First-principles data

formula  system  functional  remark  result
amorphous SiO2 with 4.1 OH per nm²  reaction O-H* + Ru(EtCp)2 → O-Ru(EtCp)* + EtCpH (Ru(EtCp)2 = bis(ethylcyclopentadienyl)ruthenium) at a full inhibitor layer of (dimethylamino)dimethyl(octyl)silane (bound by SiMe2(nOct)(NMe2) + H* → SiC10H23* + C2H7N; 2.8 per nm²), less one molecule per cell,, 1.45 nm² cell  ωB97M-V//r²SCAN+rVV10  not checked against measurements; an unconfirmed saddle; one patch of a glass that a learned potential made; the reference layer relaxed to a lower form; the slab has a lower form  ΔE‡ relative to the separated reactants 1.25 eV; activation energy Ea referenced to the adsorbed state 2.23 eV
hydroxylated h-La2O3(0001) with 10.0 OH nm⁻²  reaction Ru(tmm)(CO)3 → RuC7H6O3* (in which the surface's O-H bond parts; Ru(tmm)(CO)3 = tricarbonyl(trimethylenemethane)ruthenium), 1.20 nm² surface unit cell  rev-vdW-DF2//r²SCAN+rVV10  r2SCAN+rVV10 missed its lab check on barriers; includes a rearrangement of the surface; the slab has a lower form; the surface has many forms, and lower ones may exist  activation energy Ea referenced to the adsorbed state 0.57 eV